Simulation summary

Task: estimate the r²SCAN+rVV10 result for bis(acetylacetonato)dioxomolybdenum adsorbed on a full inhibitor layer of acetylacetone (enol) (bound by Hacac → C5H7O2* + ½ H2; 2.7 per nm²), less one molecule per cell, on bare W(110) surface (1.48 nm² periodic slab model) (remark: not checked against measurements).
Answer: energy of molecular adsorption, with negative values meaning bound -4.82 eV

Task: estimate the HSE06-D3(BJ)//r²SCAN+rVV10 result for hydridodimethylaluminium adsorbed on amorphous SiO2 with 4.1 OH per nm² (1.45 nm² cell) (remark: not checked against measurements; one patch of a glass that a learned potential made; the slab has a lower form).
Answer: energy of molecular adsorption, with negative values meaning bound -1.37 eV

Q: What does optB88-vdW//r²SCAN+rVV10 give for MoCl5 adsorbed on a full inhibitor layer of phenylphosphonic acid (bound by PhPO3H2 → PC6H6O3* + ½ H2; 4.5 per nm²), less one molecule per cell, on bare TiN(100) (1.78 nm² cell) (remark: not checked against measurements; the adsorbed precursor is ionized, so this holds only at about one per cell)?
A: The energy of molecular adsorption, with negative values meaning bound is -1.96 eV.

Task: estimate the optB88-vdW//r²SCAN+rVV10 result for tetraisopropoxohafnium adsorbed on a full inhibitor layer of acetic acid (bound by AcOH + OH* → C2H3O2* + H2O; 6.7 per nm²), less one molecule per cell, on a-HfO2 (6.7 OH/nm²) (1.19 nm² periodic slab model) (remark: not checked against measurements; a better pose may have been missed; crowded by its periodic images; one patch of a glass that a learned potential made).
Answer: energy of molecular adsorption, with negative values meaning bound -1.24 eV